1. HgPF6Br (P1), 2D sheet, 1 layer: HSE06+D3 (remark: doubtful) ionization potential (IP) 11.1 eV
2. Cd5S3SeTe (Imm2), (010) surface, 6.4 Å film: DFT (LDA) ionization potential (IP) 5.4 eV